Al on Si's site with added H near the interface of nitrided SiO2 on the polar faces of 4H-SiC, 0.5 Å into the 4H-SiC from interface 1, the Si face, (0001), of 4H-SiC against nitrided SiO2
functional: HSE
remark: one site in one model; a metastable level; this method missed its lab check
transition level above valence band of 4H-SiC (-1/-2): 1.73 eV

near-interface hydrogen interstitial in Al2O3/4H-SiC(0001), 0.2 Å into the amorphous Al2O3 from interface 2, the C face, (000-1), of 4H-SiC against Al2O3, bonded to 1 C at charge +1, bonded to 1 C at charge -1
functional: TASK
remark: one site in one model; one charge is only metastable; includes a wider rearrangement of the stack; not converged with the cell's size; the same calculation in HSE06 missed its lab check
transition level above valence band of 4H-SiC (+1/-1): -0.08 eV